Computed values

Formula & Space group & Case & Theory & Remark & Result \\
\hline
Cs$_{2}$WClBr$_{5}$ & I4mm, tetragonal & potassium on the cesium site (K$_{Cs}$), 1-in-8 replacement & SCAN+rVV10 & - & DOS within ~0.4 eV of E$_{F}$ 0.841 states/eV per atom \\
Nb$_{2}$MoRu & P4/mmm, tetragonal & neutral niobium antisite on the ruthenium site (Nb$_{Ru}$), cell size N$_{atoms}$ = 32 & DFT-HSE06 & - & DOS within ~0.4 eV of E$_{F}$ 0.377 states/eV per atom \\
ordered GaP$_{0.625}$Sb$_{0.375}$ & R3, rhombohedral & neutral phosphorus monovacancy (V$_{P}$) (site 2 of 3), cell size N$_{atoms}$ = 32 & DFT (LDA) & - & calculated highest occupied to lowest unoccupied eigenvalue gap 0.000 eV \\
MoW3Pt4 & Fmm2 & - & AM05 & - & DOS within ~0.4 eV of E$_{F}$ 0.642 states/eV per atom \\
PdNi$_{5}$Te$_{6}$Se$_{2}$ & R3m, rhombohedral & - & DFT-r2SCAN & - & calculated band gap E$_{g}$ 0.00 eV \\
Sn$_{2}$Pt$_{3}$SSe$_{9}$ & P3m1, trigonal & neutral selenium monovacancy (V$_{Se}$) (site 7 of 9), 45-atom cell, chemical potentials of the pure elements & HSE06+D3(BJ) & doubtful: it includes the strain energy of another functional's geometry & defect formation energy 1.72 eV \\
KMg2Cd2As3 & R-3m & (11-20) surface, 4.4 Å film & DFT (LDA) & doubtful: it includes the strain energy of another functional's geometry & surface energy 0.56 J/m² \\
double perovskite La$_{2}$ZnPtO$_{6}$ & - & - & r2SCAN+D3(BJ) & - & ΔE$_{f}$ -2.50 eV per atom \\
Rb$_{2}$CuTaSe$_{4}$ & P$\bar{1}$, triclinic & cadmium on the copper site (Cd$_{Cu}$), 1-in-4 replacement & DFT-r2SCAN & - & lattice parameter a 5.825 angstrom; length of lattice vector b 7.676 angstrom; lattice constant c 12.78 angstrom; doped-site bond distance d$_{avg}$, averaged over the 4 nearest neighbours 2.662 angstrom; relative change in volume per atom 2.105 % \\
KNaLiAu3P2 & #160 & - & AM05 & - & ΔE$_{f}$ -0.39 eV per atom \\
Lu$_{2}$S$_{2}$Te & Immm, orthorhombic & - & HISS & - & calculated band gap E$_{g}$ 2.87 eV \\
MgCdZnO3 & P-4m2 & neutral O vacancy (next to 2 Cd and 2 Zn), 48-atom cell, from the pure elements & SevenNet-0 (machine-learned potential) & - & defect formation energy 3.43 eV \\